First-principles data

[DFT-PBEsol] La2Pt3InGa4 [C222, #21], Pb replacing Ga (site 1 of 3), 1/12 substitution: DOS near EF (about ±0.4 eV) = 0.532 states/eV per atom
[DFT-PBEsol] (100) LaNi9In2 surface [P4/mbm, #127], 12.3-Å-thick slab: DOS near EF (about ±0.2 eV) = 1.258 states/eV per atom, spin polarization around the Fermi energy = -41.59 %, maximum site-projected spin moment = 0.364 μ_B
[DFT-r2SCAN] In3Ga2P2As3 [Cm, #8], Ge replacing P (next to 2 Ga and 2 In), 1/6 substitution: a-axis lattice constant = 13.74 Å, lattice constant b = 4.129 Å, c-axis length = 10.15 Å, average distance from the impurity site to the 4 nearest atoms = 2.525 Å, relative change in volume per atom = 0.798 %
[r2SCAN+D3(BJ)-ATM+SOC] Y2Ir3GaSi4 [P-4m2, #115], Al replacing Ga, 1/4 substitution: ΔE_sub = -0.54 eV
[DFT-r2SCAN] (001) CeO surface [Fm-3m, #225], 9.8-Å-thick slab: DOS near EF (about ±0.2 eV) = 1.622 states/eV per atom
[DFT-HSE06] Ir21AlCd2 [Immm, #71] (remark: doubtful: it includes the strain energy of another functional's geometry): heat of formation = -0.03 eV per atom
[DFT-r2SCAN] ZrTiPt2Si2 [P-4m2, #115], Ga replacing Si (site 2 of 2), 1/8 substitution: a-axis lattice constant = 4.245 Å, c-axis length = 6.003 Å, average distance from the impurity site to the 4 nearest atoms = 2.684 Å, relative change in volume per atom = 0.638 %
[r2SCAN+rVV10] Rb2CdCl2Br2 [I4/mmm, #139], neutral Br vacancy, pure-element reservoirs, 35-atom supercell: ΔEf = 3.69 eV
[DFT-HSE06] Nb2Tl5S4Br9 [Immm, #71], I replacing Br (site 1 of 3), with 5.56% iodine: computed widest band gap in the vicinity of the Fermi level = 2.695 eV, computed electronic gap between occupied and empty levels = 2.695 eV
[vdW-DF-C09] La5In3 [I4/mcm], (101) surface, 11.0 Å film: DOS near EF (about ±0.2 eV) = 1.265 states/eV per atom
[DFT-r2SCAN] BaSrLaTaO6 [Cm, #8]: heat of formation = -3.41 eV per atom
[DFT-PBEsol] LaY2In9 [P4/mmm, #123], Ta replacing Y, 1/4 substitution: DOS near EF (about ±0.4 eV) = 0.456 states/eV per atom
[DFT-PBEsol] LaSi, (001) thin film, approximately 12 Å thick, with Zr on the outermost La sites: DOS near EF (about ±0.2 eV) = 1.017 states/eV per atom
[MACE-MPA-0 (machine-learned potential)] CoNiCu3 [R3m, #160]: polycrystalline shear modulus in the Voigt-Reuss-Hill approximation = 69.45 GPa, Hill-averaged Young's modulus = 181.6 GPa, second-order elastic constant C11 = 283.6 GPa, second-order elastic constant C12 = 118.8 GPa, second-order elastic constant C13 = 79.85 GPa, second-order elastic constant C33 = 288.7 GPa
[LC-ωPBE] MgSiO3 ilmenite, Au replacing Si, 1/8 substitution (remark: doubtful): computed widest band gap in the vicinity of the Fermi level = 7.755 eV; vs experimental value: undoped MgSiO3 (enstatite, Pbca): band gap 8.8 eV (300 K, normal-incidence specular reflectance)
[DFT (LDA)] (010) CuZnGaSe3 surface [Cm, #8], 4.0-Å-thick slab: VBM depth below vacuum = 5.44 eV
[DFT (LDA)] (110) IrRhGe4 surface [I4_1/amd, #141], 6.2-Å-thick slab: DOS near EF (about ±0.2 eV) = 0.503 states/eV per atom
[DFT-PBEsol] (110) Ti3W2Zn surface [P4/mmm, #123], 9.0-Å-thick slab: DOS near EF (about ±0.2 eV) = 1.306 states/eV per atom
[HSE06+D3] V2O5 [C2/m, #12]: a-axis lattice constant = 11.31 Å, lattice constant b = 3.543 Å, c-axis length = 4.564 Å, volumetric mass density = 3.303 g/cm3, average nearest-neighbor distance = 1.679 Å, cell angle beta (conventional cell) = 89.11 degrees; vs experimental value: V2O5 (Pmmn): density 3358 kg/m³
[rVV10] BaPb2I6 [R-3m], neutral Ba vacancy, 36-atom cell: total spin moment ms of the cell = 1.96 μ_B, maximum site-projected spin moment = 0.236 μ_B
[DFT-PBEsol] Zr2GaN [R3m, #160]: lowest zone-center optical phonon frequency (negative if imaginary) = 110.0 cm^-1
[DFT-PBEsol] YSc2N3 [Pmmn, #59]: volume per atom = 12.2 Å3/atom
[AM05] MoSn3S4Te4 [Cm, #8], neutral Mo antisite on the Sn site (3-fold site), calculated in a cell of 24 atoms: DOS near EF (about ±0.4 eV) = 0.511 states/eV per atom
[PBEsol+DMFT] alpha-NiMoO4 [C2/m], Sb substituting for Ni (site 2 of 2), 1 in 4: largest persistent d-electron local moment in the paramagnet = 1.871 μ_B, maximum short-time (τ = 0) d-shell moment = 1.916 μ_B
[PET-OMAD-S (machine-learned potential)] SrInClBr2 [P21/m], (010) surface, 11.8 Å film: γ_surf = 0.20 J m⁻²
[DFT-HSE06] IrRh2Co4 [Imm2, #44]: computed band gap Eg = 0.00 eV
[rev-vdW-DF2] Y2HfP3 [I4/mmm, #139] (remark: doubtful: it includes the strain energy of another functional's geometry): heat of formation = -1.54 eV per atom
[PET-OMat-S (machine-learned potential)] AgSn2As3 [Cc, #9]: lowest zone-center optical phonon frequency (negative if imaginary) = 25.20 cm^-1
[DFT (LDA)] NaHF2 [Pnnm] (remark: doubtful): hole conductivity effective mass (directional harmonic mean) = 6.979 m₀
[DFT-PBEsol] SnGe3Si [Imm2, #44], neutral Si antisite on the Ge site (site 3 of 6), calculated in a cell of 30 atoms: DOS near EF (about ±0.4 eV) = 0.067 states/eV per atom
[DFT-r2SCAN] Zr3GeN2 [P6_3/mmc, #194]: DOS near EF (about ±0.4 eV) = 0.329 states/eV per atom
[DFT-HSE06] CaCuSb [P63/mmc], (11-20) surface, 6.6 Å film: VBM depth below vacuum = 4.53 eV